DFT results

Formula & Space group & Theory & Remark & Magnetic moment [Bohr magnetons per atom] \\
\hline
CsK2NaV2O6F2 & P-3m1 & r²SCAN & - & 0.00 \\
CrBrCl2 & C2/m & r²SCAN+rVV10 & the magnetic order is undecided & 0.75 \\